With RPBE ΔSCF on r2SCAN+rVV10 geometries, we obtain for a surface Ru atom (bonded to O and 9 Ru, and to Br of the adsorbate; 1.1 Å below the adsorbate-free surface's top heavy atom; one of 3 alike) beside reacted TiBr4 (split into Br3Ti (on O and Ru) and Br (on Ru)) on O-precovered Ru(0001) (0.25 ML, hcp sites, 2×2) (θ = 0.99 nm⁻²) (remark: its lab check passed, but had no case like this; other products may be lower) a core-level Ru 3d5/2 binding energy (from the Fermi level, calibrated to one measured line) of 280.18 eV and a core-level Ru 3d5/2 binding-energy shift (relative to the substrate's own line) of 0.18 eV.